Crystal, Symmetry, Method, Remark, Result
orthorhombic inverse perovskite Sr₃SiO, -, r2SCAN, -, Fröhlich-model mass m* of valence-band holes 0.26 m0; electron effective mass in the Fröhlich model 0.20 m0
TiGeO₄, I-4m2, r2SCAN, signs depend on the cell's orientation, r51 (electronic contribution) 1.57 pm/V; r13 (electronic contribution) 1.60 pm/V